{"formula": "CSe2", "sg": "Pnma", "xc": "rVV10", "orientationally averaged effective hole mass (harmonic average) [mₑ]": 1.029}